First-principles data

We ran r2SCAN+rVV10//rev-vdW-DF2 on O(ads) on Ru(10-15) predosed with O to 5.9 atoms per nm² (periodic surface cell of 1.69 square nanometres) (remark: the same calculation in rev-vdW-DF2 missed its lab check on clean surfaces; the search may have missed a lower arrangement of the layer; the clean surface's cell may differ in width) and found that its shift in adsorption energy vs. the clean surface (positive if weaker) is 0.87 eV.